DFT results

compound, symmetry, method, calculated band gap [eV]
rutile FeF2, -, r2SCAN+U, 2.9
RbCdSb, P4/nmm, HSE06, 0.1